Within r2SCAN+rVV10, GaAl<sub>3</sub>P<sub>2</sub>As<sub>2</sub> (space group R3m) (remark: doubtful: the cell and its end members may not have kept one structure) is found to have an Al<sub>2</sub>PAs–Ga<sub>2</sub>PAs mixing energy (R3m endmembers as reference) of 5.831 meV/atom.